Simulation summary

| formula | space group | system | theory | remark | result |
|---|---|---|---|---|---|
| ordered Cd0.5Hg0.5S(100) | Pna21 | 14.3 Å thick layer | TASK | - | conduction band minimum below the vacuum level 4.12 eV |
| Ba4Mg3 | Cmmm | - | DFT (r2SCAN) | - | density of electronic states g(E) within roughly 0.4 eV on either side of the Fermi level 1.325 states/eV per atom |
| Pd6Si4Sr | P-6m2 | Si_Pd[0] defect (11-fold site), 33-atom supercell, elemental reference states | hybrid DFT (HSE06) | doubtful: it includes the strain energy of another functional's geometry | defect formation energy 2.70 eV |
| Cu2Ir(0001) | P-3m1 | 18.8 Å thick layer | WC | doubtful: it includes the strain energy of another functional's geometry | surface formation energy 1.94 J/m² |